LAK on r2SCAN geometries run on Ti-substituted β-Ga2O3 (C2/m, Ti on Ga sites, Ti/(Ti+Ga) = 4.17 at.%, 1.6×10²¹ cm⁻³), neutral dopants periodically arranged on Cs sites with 6-fold oxygen coordination, undoped lattice constants from r2SCAN, SOC omitted (remark: not checked against measurements; dopant states pin the Fermi level, so the carrier count is an estimate) finished: mean energy of the lowest majority-spin Ti d level in the conduction band (above the valence band edge) = 3.49 eV, bottom of the lowest majority-spin Ti d level in the conduction band (above the valence band edge) = 3.45 eV, top of the lowest majority-spin Ti d level in the conduction band (above the valence band edge) = 3.51 eV, filling of the lowest majority-spin Ti d level in the conduction band = 97 %, share on Ti of the lowest majority-spin Ti d level in the conduction band = 88 %